* Ga₂AlAs₃ in Imm2, orthorhombic, -0.8% biaxial strain in the (001) plane: DFT (PBEsol) lowest ω_opt(Γ) (< 0 if imaginary) 73.00 cm^-1
* Ti₂MoAl in Fm3̄m, cubic: PET-OMAD-S (machine-learned potential) lowest ω_opt(Γ) (< 0 if imaginary) 177.1 cm^-1